Simulation summary

compound  space group  method  remark  mixing energy relative to Mg2C3 and Ca2C3 in the Pnnm structure [meV atom⁻¹]
CaMgC3  Pmn21  PET-MAD-S 1.6 (machine-learned potential)  doubtful: the cell and its end members may not have kept one structure  18.89